Calculated properties

compound	symmetry	case	theory	remark	result
aqueous conversion of [TiO(C2H4NO2)2(OH)]⁻ (distorted octahedral, singlet, ligand bound by 2 amine N and 2 carboxyl O) to [Ti(C2H4NO2)2(OH)3]⁻ (octahedral, singlet, ligand bound by 2 amine N and 1 carboxyl O)	-	balanced by liquid water; ligand, in any protonation state: glycinate	r²SCAN-D4/SMD//B3LYP-D4 with no outer waters	not checked against measurements	standard Gibbs free energy change at 25 °C 16.6 kJ mol⁻¹
amorphous In-Ga-Zn-O (In:Ga:Zn = 2:3:1)	-	Ga atom (bonded to 5 O at 1.85 to 2.33 Å), quenched structure 4, no defects	r²SCAN with semicore states	such values missed their lab check; a learned potential made the glass; the sign means little, as η is near 1	nuclear quadrupole coupling constant C_Q of ⁷¹Ga -17.2 MHz
aqueous cleavage of the Si-Ge bond of SiH-Ge at a corner of a ten-atom cage cut from silicon and capped with H, as on a (111) face, with Si elsewhere (a cluster model of SiGe) by HF2⁻	-	1 M etchant, 3 more waters treated explicitly, associative channel	PBE0-D3(BJ)/SMD//B3LYP-D4	this method missed its lab check	Gibbs energy change ΔG for forming the prereaction complex from the separated reactants at 25 °C 26.1 kJ mol⁻¹; ΔG‡(TS1) vs. separated reactants (Si–F formation, 25 °C) 67.2 kJ mol⁻¹; ΔG(INT1, adduct) at 25 °C relative to separated reactants 60.3 kJ mol⁻¹; ΔG of the second intermediate vs. separated reactants (bond broken, new group bound to the center, 25 °C) 81.4 kJ mol⁻¹; Gibbs free energy of TS3 (H transfer) relative to the separated reactants at 25 °C 84.8 kJ mol⁻¹; G_rel of the product complex (25 °C, reference: infinitely separated reactants) 8.9 kJ mol⁻¹
amorphous In-Ga-Zn-O (In:Ga:Zn = 5:1:6)	-	O atom (bonded to 4 In; 3.27 Å from the defect) at an O vacancy holding one H (charge -1; as H on metal; the missing O was bonded to 4 In; nearest metals In at 1.5 Å, In at 2.1 Å, In at 2.2 Å, In at 2.5 Å and Zn at 3.7 Å)	r2SCAN	not checked against measurements; a learned potential made the glass; it may ionize in a larger cell; metals trap two of the electrons, and in HSE06 such forms are almost never as stable as charge +1; without the cell's charged background, about 0.2 eV higher per unit of positive charge; with the core hole its sign may differ	initial-state O 1s core-level shift (CLS) from the mean O binding energy in the defect-free film -0.03 eV; defect-induced initial-state shift in the O 1s binding energy of the same atom -0.11 eV
ordered Hf₀.₅Zr₀.₅O₂	Pc, No. 7	F atom occupying an O lattice site next to a Ta atom occupying a Hf lattice site, alloy with ordered site occupancies, energetically preferred defect structure taken separately for each charge	HSE06	not checked against measurements	hydrostatic strain-induced shift in formation energy for charge state q = -2 at ΔV/V = -1.5%, with E_F at the valence band maximum 72 meV; hydrostatic strain-induced shift in formation energy for charge state q = -2 at ΔV/V = +1.5%, with E_F at the valence band maximum -64 meV; change in defect formation energy at -2% biaxial strain in the (001) plane for charge state -2, with the Fermi level at the VBM -72 meV; change in defect formation energy at +2% biaxial strain in the (001) plane for charge state -2, with the Fermi level at the VBM 2 meV; ΔE^f (q = -2, E_F = E_v, σ ∥ [100], ε = -1%) -79 meV; ΔE^f (q = -2, E_F = E_v, σ ∥ [100], ε = +1%) 63 meV
amorphous In-Ga-Zn-O (In:Ga:Zn = 4:1:1)	-	In atom (bonded to 6 O; to 5 O without the defect; 3.92 Å from the defect) at an O vacancy holding one H (charge -1; as H on metal; the missing O was bonded to 4 In; nearest metals In at 1.9 Å, In at 1.9 Å, In at 2.2 Å, In at 2.7 Å and In at 3.9 Å)	r2SCAN	not checked against measurements; a learned potential made the glass; it may ionize in a larger cell; metals trap two of the electrons, and in HSE06 such forms are almost never as stable as charge +1; without the cell's charged background, about 0.2 eV higher per unit of positive charge; with the core hole its sign may differ	initial-state In 1s core-level shift (CLS) from the mean In binding energy in the defect-free film -0.09 eV; defect-induced initial-state shift in the In 1s binding energy of the same atom -0.19 eV
solid Lu(bipy)(C6H9O2)3 (C6H9O2 has SMILES CCC(=O)C=C(C)[O-])	-	hypothetical molecular crystal isostructural with its erbium counterpart, space group P21/c, 4 formula units per primitive cell	r²SCAN-D4//rev-vdW-DF2	the same calculation in rev-vdW-DF2 missed its lab check on differences between like compounds	E_sub (no ZPE or thermal corrections) 195.9 kJ mol⁻¹; approximate solid-to-gas enthalpy change at 298 K (static energy change − 2RT) 191.0 kJ mol⁻¹; van der Waals (D4) contribution to the static-lattice sublimation energy 116.2 kJ mol⁻¹
aqueous-phase rupture of the Mo–N linkage in MoO₂(OH)-NHMoO₂OH, a molecular model of surface-oxidised molybdenum nitride, by water alone	-	hydrolysis pathway, in pure water, 3 extra water molecules treated explicitly	ωB97M-V/SMD//B3LYP-D4	this method missed its lab check; the metal has fewer neighbors than in many solids, so may react far more easily than its film; the metal may hold too few waters; ωB97M-V's barriers on metals are below measured ones; forms with a further bridge, which can be much lower, were left out	maximum Gibbs energy rise from the reactants or any minimum to a later transition state at 25 °C 23.7 kJ mol⁻¹; lg(k/s⁻¹) per bond from Eyring theory in pure H2O at 25 °C 8.6
tin interstitial in amorphous Cu₅₀Zr₅₀	-	initially placed in the largest voids and relaxed, averaged over sites	r2SCAN	not checked against measurements; a learned potential made the glass; other atoms move most in some hops	E_sol(TS) of the lowest-barrier hop, ref. bulk Sn 0.58 eV
gaseous SiCl3(OMe)	-	name: trichloro(methoxy)silane	binary-encounter-Bethe (BEB) theory on G0W0 levels//ωB97X-D3(BJ)	not checked against measurements	electron-impact ionization rate constant (Maxwellian EEDF, T_e = 2 eV) 2.1e-16 m³/s; electron-impact ionization rate constant (Maxwellian EEDF, T_e = 3 eV) 2.3e-15 m³/s; electron-impact ionization rate constant (Maxwellian EEDF, T_e = 5 eV) 1.8e-14 m³/s; electron-impact ionization rate constant (Maxwellian EEDF, T_e = 10 eV) 1.1e-13 m³/s
4H-SiC	P6₃mc, No. 186	Mg atom occupying a Si lattice site next to interstitial F, 4H polytype, charge +1, spin 1, on the quasi-cubic site of Si, about Cs symmetry, nucleus: Si with 4 C at 1.85 to 1.89 Å, 1.85 Å from the atom with the most spin, mean of 2 alike, the higher in isotropic coupling's size of 2 such	r²SCAN on HSE06 geometries	-	net spin within the atom's Voronoi cell -0.002 electrons
gaseous PH2(NEt2)	-	name: (diethylamino)phosphine	binary-encounter-Bethe (BEB) theory on Hartree-Fock orbitals with an ωB97M-V threshold	not checked against measurements	electron-impact ionization rate constant (Maxwellian EEDF, T_e = 2 eV) 7.5e-16 m³/s; electron-impact ionization rate constant (Maxwellian EEDF, T_e = 3 eV) 4.7e-15 m³/s; electron-impact ionization rate constant (Maxwellian EEDF, T_e = 5 eV) 2.6e-14 m³/s